DFT results

## gas-phase reaction Te(NEtMe)2 → TeH(NEtMe) + MeN=CHMe
transition-state theory on ωB97M(2)//PBE0-D3(BJ) results
remark: not checked against measurements
decadic logarithm of k∞ in s⁻¹ at a temperature of 200 °C: -8.6
decadic logarithm of k∞ in s⁻¹ at a temperature of 300 °C: -4.7
decadic logarithm of k∞ in s⁻¹ at a temperature of 400 °C: -1.9

## gas-phase reaction GeCl3(OEt) → GeCl3(OH) + C2H4
transition-state theory on ωB97M(2)//PBE0-D3(BJ) results
remark: not checked against measurements
decadic logarithm of k∞ in s⁻¹ at a temperature of 200 °C: -13.5
decadic logarithm of k∞ in s⁻¹ at a temperature of 300 °C: -8.7
decadic logarithm of k∞ in s⁻¹ at a temperature of 400 °C: -5.3

## the gas-phase reaction La(NEtMe)3 → LaH(NEtMe)2 + MeN=CHMe
transition-state theory on ωB97M(2)//PBE0-D3(BJ) results
remark: not checked against measurements; the saddle lies below the separated products
decadic logarithm of k∞ in s⁻¹ at a temperature of 200 °C: 0.8
decadic logarithm of k∞ in s⁻¹ at a temperature of 300 °C: 4.2
decadic logarithm of k∞ in s⁻¹ at a temperature of 400 °C: 6.1

## gas-phase reaction Ga(OiPr) → Ga(OH) + propene
transition-state theory on CCSD(T)//PBE0-D3(BJ) results
remark: not checked against measurements
decadic logarithm of k∞ in s⁻¹ at a temperature of 200 °C: -16.0
decadic logarithm of k∞ in s⁻¹ at a temperature of 300 °C: -10.7
decadic logarithm of k∞ in s⁻¹ at a temperature of 400 °C: -7.0

## gas-phase reaction TiCl3(OEt) → TiCl3(OH) + C2H4
transition-state theory on ωB97M-V//PBE0-D3(BJ) results
remark: not checked against measurements
decadic logarithm of k∞ in s⁻¹ at a temperature of 200 °C: -11.9
decadic logarithm of k∞ in s⁻¹ at a temperature of 300 °C: -7.4
decadic logarithm of k∞ in s⁻¹ at a temperature of 400 °C: -4.2

## gas-phase reaction SiH3Br → SiH2 + HBr
transition-state theory on PBE0-D3(BJ) results
remark: not checked against measurements; the saddle lies below the separated products
decadic logarithm of k∞ in s⁻¹ at a temperature of 200 °C: -18.1
decadic logarithm of k∞ in s⁻¹ at a temperature of 300 °C: -12.0
decadic logarithm of k∞ in s⁻¹ at a temperature of 400 °C: -7.9

## the gas-phase reaction GaH2(NHMe) → GaH + MeNH2
transition-state theory on CCSD(T)//PBE0-D3(BJ) results
remark: not checked against measurements
decadic logarithm of k∞ in s⁻¹ at a temperature of 200 °C: -14.7
decadic logarithm of k∞ in s⁻¹ at a temperature of 300 °C: -9.7
decadic logarithm of k∞ in s⁻¹ at a temperature of 400 °C: -6.3

## gas-phase reaction SiH3Cl → SiHCl + H2
transition-state theory on ωB97M-V//PBE0-D3(BJ) results
remark: not checked against measurements
decadic logarithm of k∞ in s⁻¹ at a temperature of 200 °C: -15.0
decadic logarithm of k∞ in s⁻¹ at a temperature of 300 °C: -9.9
decadic logarithm of k∞ in s⁻¹ at a temperature of 400 °C: -6.3